DFT results

Ca3Pd2Ag (P4/mmm, tetragonal)
functional: DFT (r2SCAN)
nearest-neighbour Ca–Pd distance: 3.03 angstrom
nearest-neighbour Ca–Ag distance: 3.18 angstrom